Simulation summary

According to RPBE, a single Co adatom on Cu(111) with Mn in a quarter of its top layer (remark: the same calculation in r2SCAN+rVV10 missed its lab check on metal adatoms; the added element's arrangement is assumed) has an atomic adsorption energy with respect to the isolated atom (negative means binding) of -2.577 eV.